Compound & Space group & Theory & Result \\
\hline
ordered Bi$_{2}$S$_{0.5}$Te$_{2}$Se$_{0.5}$ & Cm, no. 8 & PET-MAD-S 1.6+D3(BJ) (machine-learned potential) & shear modulus (Hill average) 16.67 GPa; Young's modulus (Hill average) 42.19 GPa; highest zone-centre vibration of the computed cell 216.4 cm⁻¹; energy of mixing from Bi4STe5 and Bi4SSe5 in the Cm structure -8.010 meV/atom; Poisson's ratio (Hill average) 0.266; longitudinal speed of sound in a polycrystal 2.640 km/s \\
KRb2TiCl6 & R-3 & PET-OMat-S (machine-learned potential) & shear modulus (Hill average) 3.01 GPa; Young's modulus (Hill average) 8.48 GPa; elastic constant C11 25.90 GPa; elastic constant C12 13.66 GPa; elastic constant C13 9.98 GPa; elastic constant C33 22.60 GPa \\
Cd2ZnSeSTe & Cm & Stillinger-Weber (force field) & shear modulus (Hill average) 29.32 GPa; Young's modulus (Hill average) 75.70 GPa; highest zone-centre vibration of the computed cell 392.4 cm⁻¹; energy of mixing from Cd2ZnS2Te and Cd2ZnSe2Te in the P3m1 structure 0.991 meV/atom; Poisson's ratio (Hill average) 0.291; longitudinal speed of sound in a polycrystal 4.262 km/s \\
Ra2TeH2 & I4/mmm & PET-MAD-S 1.6 (machine-learned potential) & shear modulus (Hill average) 11.74 GPa; Young's modulus (Hill average) 31.09 GPa; Poisson's ratio (Hill average) 0.324; longitudinal speed of sound in a polycrystal 2.680 km/s; transverse speed of sound in a polycrystal 1.367 km/s; elastic Debye temperature 145.6 K \\
LiScI4 & C2/m & DFT (LDA) & shear modulus (Hill average) 12.36 GPa; Young's modulus (Hill average) 30.93 GPa; Poisson's ratio (Hill average) 0.251 \\
Zr$_{3}$Hf$_{3}$Ge$_{2}$P & P$\bar{6}$2m, no. 189 & PET-OMAD-S (machine-learned potential) & shear modulus (Hill average) 73.89 GPa; Young's modulus (Hill average) 185.8 GPa; elastic constant C11 228.8 GPa; elastic constant C12 78.63 GPa; elastic constant C13 87.24 GPa; elastic constant C33 186.5 GPa \\
Sc$_{6}$Sb$_{2}$P & P$\bar{6}$2m, no. 189 & PET-OMat-S (machine-learned potential) & shear modulus (Hill average) 50.10 GPa; Young's modulus (Hill average) 124.7 GPa; elastic constant C11 146.1 GPa; elastic constant C12 52.87 GPa; elastic constant C13 52.62 GPa; elastic constant C33 126.3 GPa \\
Hf$_{2}$WGa$_{3}$ & R$\bar{3}$m, no. 166 & MACE-MPA-0 (machine-learned potential) & shear modulus (Hill average) 76.34 GPa; Young's modulus (Hill average) 201.3 GPa; elastic constant C11 249.2 GPa; elastic constant C12 136.1 GPa; elastic constant C13 134.4 GPa; elastic constant C33 383.9 GPa \\
Hf$_{2}$Pt$_{3}$Pd & P4mm, no. 99 & PET-MAD-S 1.6 (machine-learned potential) & shear modulus (Hill average) 48.30 GPa; Young's modulus (Hill average) 132.2 GPa; elastic constant C11 194.4 GPa; elastic constant C12 170.4 GPa; elastic constant C13 133.0 GPa; elastic constant C33 253.3 GPa \\
Mn$_{2}$SnS$_{6}$ & C2/m, no. 12 & rVV10 & shear modulus (Hill average) 21.12 GPa; Young's modulus (Hill average) 53.42 GPa; largest spin moment on one atom 2.864 μB; Poisson's ratio (Hill average) 0.265 \\
PdAgO$_{2}$ & P2/m, no. 10 & DFT (PBEsol) & shear modulus (Hill average) 34.14 GPa; Young's modulus (Hill average) 94.57 GPa; Poisson's ratio (Hill average) 0.385; longitudinal speed of sound in a polycrystal 4.808 km/s; transverse speed of sound in a polycrystal 2.080 km/s; elastic Debye temperature 297.9 K \\
ordered Ga$_{0.5}$Al$_{0.5}$Se$_{0.5}$S$_{0.5}$ & P$\bar{3}$m1, no. 164 & MACE-MPA-0+D3(BJ) (machine-learned potential) & shear modulus (Hill average) 21.01 GPa; Young's modulus (Hill average) 52.95 GPa; elastic constant C11 103.6 GPa; elastic constant C12 34.77 GPa; elastic constant C13 15.51 GPa; elastic constant C33 38.65 GPa \\
Sr3PtGa3Ge2 & P-62m & MACE-MPA-0 (machine-learned potential) & shear modulus (Hill average) 21.93 GPa; Young's modulus (Hill average) 57.17 GPa; elastic constant C11 61.97 GPa; elastic constant C12 38.97 GPa; elastic constant C13 34.77 GPa; elastic constant C33 103.2 GPa \\
Hf$_{6}$AlN & R$\bar{3}$, no. 148 & PET-OMAD-S (machine-learned potential) & shear modulus (Hill average) 47.39 GPa; Young's modulus (Hill average) 125.5 GPa; elastic constant C11 191.3 GPa; elastic constant C12 87.30 GPa; elastic constant C13 73.22 GPa; elastic constant C33 224.6 GPa \\
Nb$_{7}$C$_{3}$N$_{4}$ & P$\bar{6}$m2, no. 187 & PET-OMat-S (machine-learned potential) & shear modulus (Hill average) 177.7 GPa; Young's modulus (Hill average) 443.2 GPa; elastic constant C11 517.1 GPa; elastic constant C12 170.6 GPa; elastic constant C13 142.2 GPa; elastic constant C33 701.2 GPa \\
Ni$_{2}$CuIn$_{2}$ & P3m1, no. 156 & SevenNet-0 (machine-learned potential) & shear modulus (Hill average) 28.16 GPa; Young's modulus (Hill average) 78.12 GPa; elastic constant C11 147.1 GPa; elastic constant C12 105.0 GPa; elastic constant C13 84.40 GPa; elastic constant C33 199.9 GPa \\
TaAgPt$_{3}$ & Cm, no. 8 & EAM (force field) & shear modulus (Hill average) 27.13 GPa; Young's modulus (Hill average) 77.34 GPa; highest zone-centre vibration of the computed cell 173.7 cm⁻¹; Poisson's ratio (Hill average) 0.426; longitudinal speed of sound in a polycrystal 3.385 km/s; transverse speed of sound in a polycrystal 1.218 km/s \\
Pd$_{7}$Sn$_{4}$Pb$_{4}$ & Pm, no. 6 & PET-MAD-S 1.6 (machine-learned potential) & shear modulus (Hill average) 25.35 GPa; Young's modulus (Hill average) 68.91 GPa; highest zone-centre vibration of the computed cell 188.5 cm⁻¹; energy of mixing from Pd7Sn8 and Pd7Pb8 in the P2/m structure 8.055 meV/atom; Poisson's ratio (Hill average) 0.359; longitudinal speed of sound in a polycrystal 3.291 km/s \\
K$_{4}$Li$_{3}$AgSe$_{4}$ & I$\bar{4}$2m, no. 121 & DFT (PBEsol) & shear modulus (Hill average) 15.85 GPa; Young's modulus (Hill average) 39.93 GPa; highest zone-centre vibration of the computed cell 351.5 cm⁻¹; energy of mixing from KAgSe and KLiSe in the P4/nmm structure -4.975 meV/atom; Poisson's ratio (Hill average) 0.260; longitudinal speed of sound in a polycrystal 3.772 km/s \\
Y$_{3}$CuAg$_{2}$Al$_{3}$ & P$\bar{6}$2m, no. 189 & PET-MAD-S 1.6 (machine-learned potential) & shear modulus (Hill average) 41.53 GPa; Young's modulus (Hill average) 105.3 GPa; elastic constant C11 120.1 GPa; elastic constant C12 39.04 GPa; elastic constant C13 63.00 GPa; elastic constant C33 113.3 GPa \\
Zr$_{3}$ZnO & Cmcm, no. 63 & SevenNet-0 (machine-learned potential) & shear modulus (Hill average) 48.62 GPa; Young's modulus (Hill average) 135.0 GPa; Poisson's ratio (Hill average) 0.388; longitudinal speed of sound in a polycrystal 6.107 km/s; transverse speed of sound in a polycrystal 2.615 km/s; elastic Debye temperature 345.0 K \\
SrYCuSTe$_{2}$ & Cmcm, no. 63 & PET-OMat-S+D3(BJ) (machine-learned potential) & shear modulus (Hill average) 33.26 GPa; Young's modulus (Hill average) 82.51 GPa; highest zone-centre vibration of the computed cell 274.8 cm⁻¹; Poisson's ratio (Hill average) 0.240; longitudinal speed of sound in a polycrystal 4.105 km/s; transverse speed of sound in a polycrystal 2.400 km/s \\
Ga$_{5}$NAs$_{4}$ & Imm2, no. 44 & PET-OMAD-S (machine-learned potential) & shear modulus (Hill average) 42.91 GPa; Young's modulus (Hill average) 108.1 GPa; Poisson's ratio (Hill average) 0.259; Vickers hardness (empirical estimate) 6.480 GPa; longitudinal speed of sound in a polycrystal 4.894 km/s; transverse speed of sound in a polycrystal 2.789 km/s \\
Fe8Pt6CoPd & P-1 & PET-OMat-S (machine-learned potential) & shear modulus (Hill average) 73.21 GPa; Young's modulus (Hill average) 192.9 GPa; highest zone-centre vibration of the computed cell 239.9 cm⁻¹; energy of mixing from Fe4Pt3Co and Fe4Pt3Pd in the C2/m structure 0.547 meV/atom; Poisson's ratio (Hill average) 0.318; longitudinal speed of sound in a polycrystal 4.497 km/s \\